RPBE//rev-vdW-DF2 run on elementary step *AlH2(Me-amd) → *AlH2 + *Me-amd on the Al/Ni termination of NiAl(110), Me-amd: N,N'-dimethylacetamidinate finished: barrier height from the adsorbed reactant to the transition state = 1.38 eV, TS energy vs. gas-phase reactant = 0.06 eV
rev-vdW-DF2 run on the reaction RuO(acac)* → Ru(acac)* + O* on Ru(10-11), acac: acetylacetonate (remark: this method missed its lab check) finished: barrier height from the adsorbed reactant to the transition state = 0.38 eV
rev-vdW-DF2 run on reaction Mo((CH3)3CN)2(N(CH3)2)* → Mo((CH3)3CN)2* + N(CH3)2* on Si-terminated hexagonal MoSi2(10-11) (remark: this method missed its lab check) finished: barrier height from the adsorbed reactant to the transition state = 0.32 eV
optB88-vdW//rev-vdW-DF2 run on surface reaction AlBrI_ads → AlI_ads + Br_ads on Al3Sc(111), Al/Sc termination (remark: the same calculation in rev-vdW-DF2 missed its lab check) finished: barrier height from the adsorbed reactant to the transition state = 0.15 eV
RPBE//rev-vdW-DF2 run on C–F bond scission of adsorbed CF to C* and F* on Co(0001) finished: barrier height from the adsorbed reactant to the transition state = 1.35 eV
RPBE//rev-vdW-DF2 run on reaction Ni(dmap)* → Ni(CH3N(CH3)CHCH(CH3)O)* + H* on Si-terminated NiSi2(111), dmap: 1-dimethylamino-2-propoxide (remark: the barrier may be too low, as DFT didn't follow the whole path) finished: barrier height from the adsorbed reactant to the transition state = 1.77 eV
optB88-vdW//rev-vdW-DF2 run on reaction Cu(hfac)2* → Cu(CF3C(O)CC(CF3)O)(hfac)* + H* on Al-terminated θ-CuAl2(001) precovered with 2.7 CH3 per nm², 1.83 nm² cell, hfac: hexafluoroacetylacetonate (remark: the same calculation in rev-vdW-DF2 missed its lab check on clean surfaces' barriers; the surface itself rearranges; it may split as it lands; the barrier may be too high, as the path starts above the reactants' lowest state) finished: barrier height from the adsorbed reactant to the transition state = 2.49 eV
r2SCAN+rVV10//rev-vdW-DF2 run on reaction HCOOH* → HCO* + OH* on Mo(110) precovered with 1.7 PhEt per nm², 1.75 nm² cell, PhEt: ethylbenzene (remark: the same calculation in rev-vdW-DF2 missed its lab check on clean surfaces' barriers; the search may have missed a lower arrangement of the layer) finished: barrier height from the adsorbed reactant to the transition state = 0.41 eV, activation barrier for the back reaction starting from separately adsorbed products = 1.86 eV
RPBE//rev-vdW-DF2 run on Ti(HCl)(NH)Cl(a) → Ti(NH)Cl(a) + HCl(a), TiN(100), N/Ti termination (remark: freeing the products takes more than this barrier; a reactant or product has no intact minimum) finished: barrier height from the adsorbed reactant to the transition state = 0.09 eV
r2SCAN+rVV10//rev-vdW-DF2 run on CCCC(a) → CCC(a) + C(a), CoSi2(111), Si termination (remark: the same calculation in rev-vdW-DF2 missed its lab check; the surface itself rearranges; the saddle has no imaginary mode on a rigid slab) finished: barrier height from the adsorbed reactant to the transition state = 1.90 eV
rev-vdW-DF2 run on surface reaction MoCl(ads) → Mo(ads) + Cl(ads) on Si-terminated Mo5Si3(110) (remark: this method missed its lab check) finished: barrier height from the adsorbed reactant to the transition state = 1.43 eV
rev-vdW-DF2 run on surface reaction NH3_ads → NH2_ads + H_ads on CoSi(100), Co/Si termination (remark: this method missed its lab check) finished: barrier height from the adsorbed reactant to the transition state = 1.18 eV, TS energy vs. gas-phase reactant = -0.05 eV
rev-vdW-DF2 run on elementary step CH2CNHC* + * → CH2CNC* + H* on Rh(111) (remark: this method missed its lab check) finished: barrier height from the adsorbed reactant to the transition state = 1.29 eV
RPBE//rev-vdW-DF2 run on CH3CH2C* → CH3CHC* + H* on the Si-terminated C54-TiSi2(111) surface finished: barrier height from the adsorbed reactant to the transition state = 0.69 eV
r2SCAN+rVV10//rev-vdW-DF2 run on surface reaction CH3CH* → CH3* + CH* on the N termination of ε-phase TaN(10-11) (remark: the same calculation in rev-vdW-DF2 missed its lab check) finished: barrier height from the adsorbed reactant to the transition state = 0.64 eV
optB88-vdW//rev-vdW-DF2 run on the reaction HiPr-amd* → iPr-amd* + H* on Ni-terminated δ-Ni2Si(100) (axes b < a < c), HiPr-amd: N,N'-diisopropylacetamidine, iPr-amd: N,N'-diisopropylacetamidinate (remark: the same calculation in rev-vdW-DF2 missed its lab check) finished: barrier height from the adsorbed reactant to the transition state = 1.21 eV, TS energy vs. gas-phase reactant = -0.88 eV
rev-vdW-DF2 run on reaction Ir(MeCp)(chd)* → Ir(cyclo[CH2CHCHCHCHCH])(MeCp)* + H* on Ir(111) precovered with 5.6 NH per nm², 1.61 nm² cell, chd: 1,3-cyclohexadiene (remark: this method missed its lab check on clean surfaces' barriers; the layer has a lower arrangement that the search missed; the search may have missed a lower arrangement of the layer) finished: barrier height from the adsorbed reactant to the transition state = 1.21 eV, TS energy vs. gas-phase reactant = 0.23 eV
RPBE//rev-vdW-DF2 run on SiClN(CH3)2(a) → N(CH3)2(a) + SiCl(a), NiSi(111), Ni/Si termination (remark: the surface itself rearranges; the saddle has no imaginary mode on a rigid slab; the barrier may be too low, as DFT didn't follow the whole path) finished: barrier height from the adsorbed reactant to the transition state = 0.28 eV
optB88-vdW//rev-vdW-DF2 run on cleavage of CHCHCCCHCH* into CHCHCCCH* and CH* on IrSi(011) terminated by Si (axis convention b < a < c) (remark: the same calculation in rev-vdW-DF2 missed its lab check) finished: barrier height from the adsorbed reactant to the transition state = 2.03 eV
RPBE//rev-vdW-DF2 run on surface reaction NH2_ads → NH_ads + H_ads on HfN(100), Hf/N termination (remark: the program warned about an electronic state) finished: barrier height from the adsorbed reactant to the transition state = 1.72 eV
optB88-vdW//rev-vdW-DF2 run on the reaction CH3N(CH)CH* → CH3NCH* + CH* on Al/Ir-terminated IrAl(110) (remark: the same calculation in rev-vdW-DF2 missed its lab check) finished: barrier height from the adsorbed reactant to the transition state = 1.50 eV
r2SCAN+rVV10//rev-vdW-DF2 run on dissociation of adsorbed C2H2 into 2 adsorbed CH on the Si-terminated Mo3Si(110) surface (remark: the same calculation in rev-vdW-DF2 missed its lab check) finished: barrier height from the adsorbed reactant to the transition state = 1.06 eV, TS energy vs. gas-phase reactant = -1.35 eV
optB88-vdW//rev-vdW-DF2 run on the reaction Al(CH3CH(CH2)CH3)2(N(CH3)2)* → Al(CH3CH(CH2)CH3)(N(CH3)2)* + CH3CH(CH2)CH3* on Al-terminated Al3Ta(110) (remark: the same calculation in rev-vdW-DF2 missed its lab check; the saddle is mainly another motion than the bond's breaking) finished: barrier height from the adsorbed reactant to the transition state = 0.06 eV, TS energy vs. gas-phase reactant = -2.07 eV
RPBE//rev-vdW-DF2 run on reaction Al(N(CH3)2)3I* → Al(N(CH3)2)2I* + N(CH3)2* on Al-terminated γ-TiAl(110) finished: barrier height from the adsorbed reactant to the transition state = 0.57 eV